We ran HSE06+D3(BJ)-ATM on the (110) surface of chalcopyrite AgGaS2 (film 4.1 angstroms in thickness) and found that its ionization energy is 7.01 eV. We ran vdW-DF2 on the (11-20) surface of ordered In0.5Ga0.5N (space group P3m1) (film 10.1 angstroms in thickness) and found that its ionization energy is 5.66 eV. We ran PBE+D3(BJ) on a nanosheet of MnBi2Te4 (space group R-3m) (2-layer slab) and found that its ionization energy is 4.56 eV. We ran PBE0@PBE on Zr substituting for Sn (site 1 of 2) in a sheet of Sn3Se2S4 (1 in 12) and found that its ionization energy is 7.47 eV. We ran PBE+D3(BJ) on a nanosheet of SbAsP2 (space group P1) (2-layer slab) (remark: doubtful) and found that its ionization energy is 3.70 eV. When the (110) surface of Mg2CdO3 (space group I4/mmm) (film 4.4 angstroms in thickness) is calculated with PBEsol, the ionization energy is 4.64 eV. We ran HSE06@PBE on a sheet of MoSeTe (space group P-3m1) (3 layers) (remark: doubtful) and found that its ionization energy is 4.37 eV. When a nanosheet of WSSe (space group P-3m1) (1L nanosheet) is calculated with optB88-vdW (remark: doubtful), the ionization energy is 5.21 eV. We ran LDA on a nanosheet of CdI2-type MgCl2 (2-layer slab) and found that its ionization energy is 8.33 eV. When a nanosheet of CdI2 (space group R3m) (1L nanosheet) is calculated with PBE+D3(BJ), the ionization energy is 6.28 eV. We ran LDA on a nanosheet of ordered W0.5Mo0.5Se2 (space group Pmma) (1L nanosheet) and found that its ionization energy is 5.46 eV. We ran HSE06@PBE on the (10-10) surface of SrCa2F6 (space group P-3m1) (film 10.2 angstroms in thickness) and found that its ionization energy is 9.03 eV.